DFT results

We ran r2SCAN+D3(BJ)+SOC on SrCaSb (#139) and found that its theoretical E_gap is 0.4 eV.